Simulation summary

the conversion of [Zn(H2O)6]²⁺ to the neutral complex [Zn(C4H4O5)(H2O)5] in aqueous solution by uptake of C4H4O5²⁻ and loss of H2O (ligand, in any protonation state: L-malate) was studied in LC-ωPBE-D3(BJ)/SMD//B3LYP-D4 with no outer waters (remark: the same calculation in ωB97M-V/SMD missed its lab check; the method's mean absolute error on like measurements is 8.8 log units), where its binding constant expressed as log10 K at 25 °C equals 10.4.

Within r²SCAN-D4/SMD//B3LYP-D4 with 12 explicit outer waters, the ligand exchange reaction [Al(H2O)6]³⁺ + NO2⁻ → [Al(NO2)(H2O)5]²⁺ + H2O in water (ligand, in any protonation state: nitrite) (remark: the same calculation in ωB97M-V/SMD missed its lab check; the method's mean absolute error on like measurements is 1.9 log units) is found to have a binding constant expressed as log10 K at 25 °C of 1.9.